When TaTc intermetallic [Pm-3m] is calculated with r2SCAN, the bulk modulus is 274 GPa.
When MnIn2O5 (manganese indium oxide) [Pnma] is calculated with r²SCAN+U, the bulk modulus is 193 GPa.